| crystal | space group | system | method | largest on-site spin moment [μ_B] | measured |
|---|---|---|---|---|---|
| K2Cu2MnCdS4 | P-4m2 | 1 + 1 superlattice | optB86b-vdW+U | 4.471 | - |
| MnBi2Te4 | - | sheet, two layers, parallel, Te over Bi | PBE+rVV10L+U | 4.492 | - |
| Eu1 Tl2 | P63/mmc | - | LAK | 6.504 | - |
| CrPCl | - | sheet, two layers, turned 180°, P over Cl | r2SCAN+rVV10 | 2.719 | - |
| alpha-FeSO4 | Cmcm | - | LDA+U | 3.799 | ordered moment = 4.1 μB (orthorhombic, for Fe, 4.2 K) |
| CdMnS2 | P3m1 | - | DFT-PBE | 4.233 | - |
| Ba1 Mn2 O6 Sr1 | P-6m2 | 1 + 1 superlattice | DFT (LDA) | 2.572 | - |
| Ce1 Cu2 La1 Sn2 | P-3m1 | 1 + 1 superlattice | DFT-r2SCAN | 0.825 | - |